Crystal  Symmetry  System  Functional  Formation energy ΔE_f with the Fermi level at the center of the bandgap [eV]
dehydroxylated pyrophyllite (Al2Si4O11)  P-1  P on Si's site, site 2i at 0.23 0.51 0.7, in the growth that favours it most  r2SCAN+rVV10 with HSE06 band edges  1.30